CaCuHP (space group P6₃mc) | MACE-MPA-0 (machine-learned potential) | elastic stiffness constant C44 33.12 GPa | Voigt-Reuss-Hill Poisson ratio ν_VRH 0.294 | polycrystalline P-wave velocity 5.561 km s⁻¹ | transverse elastic wave velocity in the polycrystal 3.005 km s⁻¹ | Debye temperature from elastic constants 398.4 K
InAl2C (space group R-3m) | MACE-MPA-0 (machine-learned potential) | elastic stiffness constant C44 3.02 GPa | Voigt-Reuss-Hill Poisson ratio ν_VRH 0.359
Zr₆PdBi₂ intermetallic (space group P6̄2m) | SevenNet-0 (machine-learned potential) | elastic stiffness constant C44 15.16 GPa | Voigt-Reuss-Hill Poisson ratio ν_VRH 0.442 | polycrystalline P-wave velocity 3.602 km s⁻¹ | transverse elastic wave velocity in the polycrystal 1.165 km s⁻¹ | Debye temperature from elastic constants 138.7 K
HMgRaSb (space group P3m1) | PET-MAD-S 1.6 (machine-learned potential) | elastic stiffness constant C44 19.07 GPa | Voigt-Reuss-Hill Poisson ratio ν_VRH 0.277 | polycrystalline P-wave velocity 3.254 km s⁻¹ | transverse elastic wave velocity in the polycrystal 1.807 km s⁻¹ | Debye temperature from elastic constants 197.4 K